DFT results

| crystal | space group | case | theory | remark | result |
|---|---|---|---|---|---|
| the gas-phase dissociative ionization e⁻ + Cr(CO)5 → Cr(CO)4⁺ + CO + 2 e⁻ | - | - | r²SCAN-D4//ωB97X-D3(BJ) | a ground state's spin is unsure | thermochemical threshold at 0 K 9.55 eV |
| gas-phase dissociation MoO2(Me-amd) → MoO(Me-amd) + O | - | Me-amd: N,N'-dimethylacetamidinato | r²SCAN-D4//ωB97X-D3(BJ) | not checked against measurements | BDE at 0 K 7.06 eV |
| 4H-SiC | P63mc | N on C's site next to interstitial H, 4H polytype, charge 0, on the C site with 4 Si at 1.89 Å, atom: C with 4 Si at 1.89 to 1.90 Å, 3.1 Å from the defect | DFT-r2SCAN | - | ground-state q_Bader(C) -2.73 e; Bader charge difference Δq of C (defective minus pristine crystal) 0.00 e |
| gaseous Re(OH)4 | - | name: tetrahydroxorhenium | ωB97M-V//ωB97X-D3(BJ) | - | electronic spin-state splitting E_quartet − E_doublet 0.30 eV |
| Pb2ZrTiO6 | R3m | P on O's site, on the 9b site with 1 Zr + 1 Ti + 1 Pb neighbours at a mean 2.19 Å, in the growth that favours it most, with chemical potentials relative to the elements of -3.52 eV for P and -2.49 eV for O | r²SCAN with HSE06 band edges | an unsure finite-size correction; not checked against measurements | E_f(q = +5, EF = E_VBM) -4.14 eV |
| the first transition state in the aqueous cleavage of the Si-N bond of Si(OH)3-NHSi(OH)3 (a cluster model of silicon nitride) by H3PO4 | - | 3 further explicit waters, etchant at 1 mol/L, associative path; at this point: Si-O forms | ωB97M-V/SMD//B3LYP-D4 | - | Si-N WBO (bond to leaving group) 0.49; intrinsic atomic orbital (IAO) charge on the Si center 1.87 e; leaving N atom charge (IAO) -0.97 e; Wiberg bond index of the forming Si–O bond 0.20 |
| EI fragmentation pathway LiBr + e⁻ → Li⁺ + Br + 2e⁻ (gas phase) | - | - | CCSD(T)//ωB97X-D3(BJ) | not checked against measurements | thermochemical threshold at 0 K 9.58 eV |
| the reaction CHNH2* → NH2* + CH* on Si-terminated ZrSi2(021) (axes c < a < b) | - | - | RPBE//rev-vdW-DF2 | - | Ea from the adsorbed reactant 1.40 eV |
| Si(110) slab with H atoms on the remaining surface sites | - | band of the Si-Cl stretch of Cl bonded to Si (one mode per cell) at the reacting site before the step SiH2Cl* → SiH* + HCl(g) (at two bonded surface atoms (Ge-SiH2Cl and Ge-H)), computational cell 1.3 nm² in area | r²SCAN+rVV10 | - | harmonic vibrational wavenumber ν̃ 531 cm^-1; harmonic wavenumber ν̃ of the deuterated analogue (D instead of H) 520 cm^-1 |
| substrate-free ZrO2 film 5 cation layers thick, cut parallel to the (011) plane of the non-polar Pbcn crystal | - | bare slab, Miller indices for a 5.0 × 5.6 × 5.2 Å cell | r²SCAN+rVV10 | not checked against measurements; the Pbcn crystal isn't quite a minimum; it may have no barrier to the lower form; only metastable | surface energy σ (mean of both faces) 1.94 J m-2; ΔE vs. bulk monoclinic (P21/c) 1074.5 meV per cation; energy relative to the most stable structure found for this film 61 meV per cation; abs(E_vac(top face) − E_vac(bottom face)) 0.00 eV |
| La2PBr2 | P-3m1 | r²SCAN geometry | LAK | without dispersion, so weakly bound layers or chains may lie too far apart | ⟨vF⟩ 5.54 ×10⁵ m/s |
| pseudomorphically strained Ru thin film on an adsorbate-free Ta-terminated θ-TaN(0001) substrate | - | - | DFT-PBEsol | the same calculation in r2SCAN+rVV10 missed its lab check on wetting | differential formation energy per atom of monolayer 1, unstrained bulk metal reference (wetting if negative) -0.30 eV; layer 2 addition energy per atom, relative to the equilibrium bulk metal 0.69 eV; layer 3 addition energy per atom, relative to the equilibrium bulk metal 0.33 eV; change in surface free energy from the first ML at 0 K, with the metal chemical potential set to the bulk metal -0.64 J m-2; cohesive energy per atom of the first monolayer on the substrate, including film–substrate bonding, vs. free atoms (positive = bound) 8.06 eV |